a single Mo adatom on Cu(100) with Mg in a quarter of its top layer
functional: transition-state theory on r2SCAN+rVV10
remark: not checked against measurements; the adatom is metastable, as it's lower once it enters or rearranges the surface; the added element's arrangement is assumed; the prefactor is assumed, and may be tenfold off
rate per path of exchange with a surface atom (25 °C): 1.1 s⁻¹
rate per path of exchange with a surface atom (100 °C): 340 s⁻¹
rate per path of exchange with a surface atom (250 °C): 240000 s⁻¹
rate per path of exchange with a surface atom (400 °C): 9.1e+06 s⁻¹